Simulation summary

h-Al2Ti, (101) top surface, current in that plane and perpendicular to [10-1], single crystal with fully diffuse surfaces, with the a axis shorter than b
functional: r2SCAN + a Boltzmann size-effect model
remark: not checked against measurements; its bulk resistivity comes from a calculation that missed its lab check
square-wire resistivity at 295 K (5 nm wide): 68.6 μΩ cm
square-wire resistivity at 295 K (10 nm wide): 42.0 μΩ cm
square-wire resistivity at 295 K (20 nm wide): 28.7 μΩ cm

a-In–Ga–Zn–O with cation ratio In:Ga:Zn = 3:1:1, O atom (bonded to 1 In, 1 Ga and 2 Zn at 1.95 to 2.13 Å), defect-free, quenched sample 1
functional: r2SCAN
remark: such values missed their lab check; a learned potential made the glass
quadrupole coupling C_Q of ¹⁷O: 2.02 MHz
field-gradient asymmetry η: 0.59

one additional O atom incorporated in an amorphous Ti35Si22N43 matrix, mean over cells
functional: r2SCAN
remark: not checked against measurements; a learned potential made the glass
zero-point correction to the activation energy of permeation (from triplet O2 gas): 0.01 eV

a-In–Ga–Zn–O with cation ratio In:Ga:Zn = 1:3:2, O atom (bonded to 1 In, 1 Ga and 1 Zn; 2.87 Å from the defect) at an O vacancy (charge +2; the missing O was bonded to 1 In, 1 Ga and 2 Zn; nearest metals In at 2.4 Å, Zn at 2.5 Å, Zn at 2.8 Å, Ga at 3.0 Å and Ga at 3.3 Å)
functional: r2SCAN
remark: such values missed their lab check; a learned potential made the glass
quadrupole coupling C_Q of ¹⁷O: 4.86 MHz
field-gradient asymmetry η: 0.34

(0001) face of wurtzite-structure ZnO after hydroxylation, carrying 5.6 OH bridges per nm², surface Zn atom (bonded to 4 O; 1.3 Å below the adsorbate-free surface's top heavy atom; one of 2 alike) beside intact adsorbed acetic acid, coverage 0.92 per nm²
functional: HSE06 ΔSCF on r2SCAN+rVV10 geometries
remark: the slab has an unscreened polarization field; the slab's own field lowers the top's lines by roughly 0.2 eV against the substrate's; its calibration, in a metal, may not carry over; at best metastable, as a reacted form is lower; a bond of the surface opens
core-level Zn 2p3/2 binding energy (from the vacuum level of the adsorbate-free surface, calibrated to one measured line): 1024.54 eV

an interstitial O2 molecule in amorphous Ga-Zn oxide (Ga:Zn = 1:5), charge 0, as a triplet O2 molecule, with O bonded to Zn at 2.44 Å, and O bonded to Zn at 2.40 Å
functional: r2SCAN
remark: a learned potential made the glass
O-O bond length: 1.228 Å
highest harmonic wavenumber of the defect's atoms, with the host held: 1414 cm-1
mean Bader charge of that O: -0.12 e

SiO2 (amorphous, dried, strained and exposed Si, free OH: 1.4/nm²), C atom (in C3H9HfO3; bonded to 3 H and O; C-O 1.40 Å; one of 2 alike) of reacted Hf(OMe)4 (split into C3H9HfO3 (on O and Si) and CH3O (on Si)), coverage 0.69 per nm²
functional: PBEsol ΔSCF on r2SCAN+rVV10 geometries
remark: its lab check passed, but had no case like this; one small patch, and a learned potential made the glass; the surface is metastable, as it has a lower form; other products may be lower
core-level C 1s binding energy (from the vacuum level of the adsorbate-free surface, calibrated to one measured line): 291.62 eV

InGaZnO4 (amorphous, low density, 5.53 g/cm³), O atom (bonded to 3 In and 1 Ga; 3.01 Å from the defect) at interstitial H (charge +1; as a hydroxyl; nearest metals Ga at 2.3 Å, In at 2.8 Å, In at 2.9 Å, In at 3.2 Å and In at 3.3 Å)
functional: HSE06 on r2SCAN geometries
remark: such values missed their lab check; a learned potential made the glass
quadrupole coupling C_Q of ¹⁷O: 2.95 MHz

gas-phase reaction SiCl3(NiPr2) → SiHCl3 + iPrN=CMe2
functional: PBE0-D3(BJ)
remark: not checked against measurements
activation enthalpy at 298 K (one step): 262.2 kJ/mol
activation entropy at 298 K and 1 bar (one step): -5 J/(mol K)

silicon carbodiimide nitride (Si2CN4) in Aea2, orthorhombic, Cl interstitial
functional: DD-RSH-CAM
remark: a lower state may be missing; this method missed its lab check on levels
zero phonon line (electron capture at charge 0): 4.76 eV
relaxation energy (electron capture at charge 0): 1.38 eV
mean phonon energy (electron capture at charge 0): 77 meV
classical barrier to nonradiative capture (electron capture at charge 0): 2.05 eV
emission peak if radiative (electron capture at charge 0): 3.37 eV
emission width at 300 K (electron capture at charge 0): 0.81 eV

gas-phase dissociative ionization e⁻ + SiCpCl2 → SiCl2⁺ + Cp + 2 e⁻
functional: PBE0-D3(BJ)//ωB97X-D3(BJ)
remark: not checked against measurements
thermochemical threshold energy at 0 K: 10.87 eV

SiF4 adsorbed on Si-terminated ZrSi2(021) (axes c < a < b)
functional: detailed balance with unit sticking on r2SCAN+rVV10//rev-vdW-DF2
remark: the same calculation in rev-vdW-DF2 missed its lab check on binding energies
log10 of the desorption rate constant in s⁻¹ (200 °C): 12.7
log10 of the desorption rate constant in s⁻¹ (300 °C): 12.9
log10 of the desorption rate constant in s⁻¹ (400 °C): 13.1

CuAl2 in I4/mcm, free-standing 0.57 nm thick (110) film, 5 atomic layers, both faces Al-terminated and cut 1.35 Å above the next Al layer, with 4.9 Cl atoms/nm² adsorbed in an ordered layer on the top face, 300 K, current along [1-1-1]
functional: r2SCAN
remark: not checked against measurements
ballistic conductance per width: 5.60 G₀/nm
ballistic conductance per cross-sectional area: 0.767 ×10¹⁵ S/m²
ratio to the bulk's ballistic conductance per area: 0.803
ratio to the bulk's conductivity (at the same constant relaxation time): 0.564
ratio to the clean film's ballistic conductance (along the same crystal direction): 0.724

antiparallel bilayer HfSe2 sliding from AbC AcB to AbC BaC stacking, under a vertical pressure of 4 GPa, sites lettered from the bottom, anions in capitals
functional: optB86b-vdW
remark: the same calculation in r2SCAN+rVV10 missed its lab check; sensitive to the choice of valence shells
width of a shear domain wall (Frenkel-Kontorova model): 2.65 nm

gas-phase dissociation GeCl3(NEt2)⁻ → GeCl3 + NEt2⁻
functional: ωB97M-V//ωB97X-D3(BJ)
remark: not checked against measurements
dissociation energy at 0 K: 3.77 eV

Al(CH3) adsorbed on the Cl-precovered (7.5 nm⁻²), Al/Ni-terminated NiAl(110) surface, 0.94 nm² cell
functional: rev-vdW-DF2
shortest bond from adsorbate Al to surface Ni: 2.37 Å
shortest bond from adsorbate Al to surface Al: 3.13 Å
Al-C bond length within the adsorbate: 1.96 Å
C-H bond length within the adsorbate: 1.10 Å

nickel monosilicide (NiSi) in Pnma, orthorhombic, MnP-type structure, axes b < a < c, in shear on (010) along [001], other stresses relaxed
functional: PBEsol
remark: the same calculation in r2SCAN missed its lab check; not well converged with the k-mesh, so an early peak may not be real
ideal shear strength (first peak of the true stress): 9.91 GPa

surface reaction CH3N(CH)CH2CN(CH3)CH3(ads) + O(ads) → CH3N(C)CH2CN(CH3)CH3(ads) + OH(ads) on Ni(111)
functional: harmonic transition-state theory on RPBE//rev-vdW-DF2
remark: a lower path, on which other bonds change too, may exist
log10 of the forward rate constant in s⁻¹ (200 °C, per site at unit coverages): 2.7
log10 of the forward rate constant in s⁻¹ (300 °C, per site at unit coverages): 4.6
log10 of the forward rate constant in s⁻¹ (400 °C, per site at unit coverages): 6.0
log10 of the backward rate constant in s⁻¹ (300 °C, per site at unit coverages): 0.4

IrAl intermetallic in Pm-3m, cubic, isolated [110] wire in vacuum, 1.21 nm in diameter,, 36 atoms per repeat, as Al18Ir18
functional: RPBE on rescaled r2SCAN geometries
remark: this method missed its lab check on elements' work functions
work function: 4.45 eV

pristine Ru(0001), reaction HfCl4 → HfCl3* + Cl* at a full inhibitor layer of trimethylamine (bound by NMe3 → C3H8N* + ½ H2; 3.2 per nm²), less one molecule per cell,, 1.57 nm² cell
functional: r2SCAN+rVV10
Bader charge of the reacting Hf atom at the transition state: 2.06 e
Bader charge of the reacting Cl atom at the transition state: -0.59 e

diamond cubic Si in Fd-3m, Al on Si's site next to Sn on Si's site, in its lowest form at each charge
functional: r2SCAN
remark: the pair may not be bound
relaxation volume (charge -1, Fermi level at the valence band top): 16.5 Å³
relaxation volume (charge -1, Fermi level at the conduction band bottom): 19.4 Å³
slope of the formation energy with tensile biaxial strain in the (001) plane (charge -1, Fermi level at the valence band top): -127 meV/%
slope of the formation energy with tensile strain under uniaxial stress along [110] (charge -1, Fermi level at the valence band top, minimum over orientations): -62 meV/%
slope of the formation energy with tensile strain under uniaxial stress along [110] (charge -1, Fermi level at the valence band top, maximum over orientations): -57 meV/%

β-Si3N4(0001) with 6.0 NH2 and 6.0 NH per nm², C atom (in C2H6In; bonded to 3 H and In; one of 2 alike) of the adsorbed product of the step N-H* + InMe3 → N-InMe2* + CH4, coverage 0.67 per nm²
functional: r2SCAN ΔSCF on r2SCAN+rVV10 geometries
remark: its lab check passed, but had no case like this; the product may have lower forms
core-level C 1s binding energy (from the vacuum level of the adsorbate-free surface, calibrated to one measured line): 287.32 eV

La-doped tetragonal (P42/nmc) ZrO2 with La on 6.25% of cation sites and compensating vacancies on 1.56% of O sites, clamped to the polar phase's (111) plane at -3% biaxial strain, in its own lowest orientation, one quasi-random Zr30La2O63 cell
functional: r2SCAN+rVV10
remark: the tetragonal cell is distorted, and is tetragonal only on average
effective coordination number of La: 7.1
mean bond length of La: 2.429 Å
effective coordination number of Zr: 6.2
mean bond length of Zr: 2.130 Å
effective coordination number of O: 3.1
mean bond length of O: 2.140 Å

monoclinic HfO2(010) between TiN(001) electrodes with 3.7 more O per nm², O atom (bonded to 2 Hf at 1.98 to 2.00 Å and 1 La at 2.21 Å; bonded to the added La; 2.4 Å into the monoclinic HfO2(010) from the electrode's outer plane) at La on Ti's site (0.5 Å outside the electrode's outer plane) in a stack
functional: PBEsol ΔSCF on r2SCAN geometries
remark: atoms' shifts narrowly missed their lab check; one small model of the interface; the shift's zero is unsure by a few tenths of an eV
core-level O 1s binding-energy shift (relative to the mean line 3 to 5.5 Å from the metal in the monoclinic HfO2(010) without the defect): -0.44 eV
initial-state part of the O 1s shift (relative to the mean line 3 to 5.5 Å from the metal in the monoclinic HfO2(010) without the defect): -0.37 eV
final-state (screening) part of the O 1s shift (relative to the mean line 3 to 5.5 Å from the metal in the monoclinic HfO2(010) without the defect): -0.07 eV

Mo(CO)4(ads) → Mo(CO)3(ads) + CO(ads) on Mo3Si(110) with Si termination
functional: harmonic transition-state theory on RPBE//rev-vdW-DF2
remark: no saddle, as the path falls straight to the products
log10 of the forward rate constant in s⁻¹ (200 °C): 6.5
log10 of the forward rate constant in s⁻¹ (300 °C): 7.5
log10 of the forward rate constant in s⁻¹ (400 °C): 8.2
log10 of the backward rate constant in s⁻¹ (300 °C, per site at unit coverages): 1.4

pristine monoclinic HfO2(-111), surface Hf atom (bonded to 6 O, and to C of the adsorbate; 0.8 Å below the adsorbate-free surface's top heavy atom) beside intact adsorbed InMe3, coverage 0.76 per nm²
functional: r2SCAN ΔSCF on r2SCAN+rVV10 geometries
remark: its lab check passed, but had no case like this; its calibration, in a metal, may not carry over; less sure for a transition metal in a compound
core-level Hf 4f7/2 binding energy (from the vacuum level of the adsorbate-free surface, calibrated to one measured line): 21.62 eV

germanium-I, pair made of the O interstitial and the O interstitial, in its lowest form at each charge
functional: r2SCAN
relaxation volume (charge 0): 22.1 Å³
slope of the formation energy with tensile biaxial strain in the (001) plane (charge 0, minimum over orientations): -131 meV/%
slope of the formation energy with tensile biaxial strain in the (001) plane (charge 0, maximum over orientations): -128 meV/%
slope of the formation energy with tensile strain under uniaxial stress along [110] (charge 0, minimum over orientations): -113 meV/%
slope of the formation energy with tensile strain under uniaxial stress along [110] (charge 0, maximum over orientations): -16 meV/%

antipolar Pbca Hf0.5Zr0.5O2 (001) slab in vacuum (6 cation layers), indexed on a 10.0 × 5.2 × 5.1 Å cell, Hf and Zr in alternate planes, at +1.5% biaxial strain, bare
functional: r2SCAN+rVV10
remark: not checked against measurements; the k-mesh can miss a band edge
electron affinity (from the bulk band edge, mean of both faces): 3.87 eV

hexafluorobutadiene adsorbed on bare Cu(111), coverage 1.14 per nm², intact
functional: vdW-DF2
shortest bond from adsorbate C to surface Cu: 2.12 Å

a Si dangling bond (backed by one Ge, one O and one Si) near the interface of HfO2/SiO2 on Si0.75Ge0.25(001) strained to Si, 0.6 Å into the Si0.75Ge0.25 from interface 1, the upper (001) face of Si0.75Ge0.25 against SiO2
functional: HSE06
remark: one site in one model; shallow levels aren't counted
stable charge with the Fermi level at the VBM of Si0.75Ge0.25: 1 e
stable charge with the Fermi level at the CBM of Si0.75Ge0.25: 0.00 e

gaseous InH(OH)⁺, singlet, cation of: hydrido(hydroxo)indium
functional: ωB97X-D3(BJ)
Hirshfeld charge on the In atom: 1.11 e
Hirshfeld charge on the lone H on the central In: 0.02 e
Hirshfeld charge on the hydroxo ligand: -0.13 e

gadolinium and tantalum co-doped Hf0.5Zr0.5O2, antipolar orthorhombic phase (Pbca), at 12.5% and 12.5% of cation sites, respectively, stress-free, one quasi-random Hf12Zr12Gd4Ta4O64 cell
functional: r2SCAN+rVV10
mean Bader charge of Gd: 2.20 e
mean Bader charge of Hf: 2.73 e
mean Bader charge of Zr: 2.69 e
mean Bader charge of Ta: 3.03 e
mean Bader charge of O: -1.34 e